First-principles data

Within G0W0 from r²SCAN, Tl2Sb3AsO12 [P312] is found to have a Fermi-level band narrowing in r2SCAN-based single-shot GW of -4 %, an occupied quasiparticle bandwidth from one-shot GW on r2SCAN of 13.34 eV and a G_0W_0(r²SCAN) QP spectral weight Z at the Fermi energy of 0.57.
cubic zinc monoxide (ZnO) [F-43m] (temperature: 300) was studied in HSE06, where its lattice contribution to the thermal conductivity at 300 K, maximum over all directions (Boltzmann transport, HSE06) equals 59.64 W/mK, its mean lattice contribution to the thermal conductivity at 300 K with all elements monoisotopic (Boltzmann equation, HSE06) equals 66.91 W/mK, its four-phonon scattering fraction for heat-carrying phonons at 300 K (BTE, HSE06) equals 11.5 %, its Λ50 at 300 K (phonon BTE, HSE06) equals 149.5 nm, its κph(300 K) along a from HSE06 Boltzmann transport calculations equals 59.64 W/mK and its lattice contribution to the thermal conductivity along b at 300 K (Boltzmann transport, HSE06 hybrid functional) equals 59.64 W/mK. When ZnO (wurtzite, P63mc) is measured, the thermal conductivity is 60 W/(m K) (in the basal plane).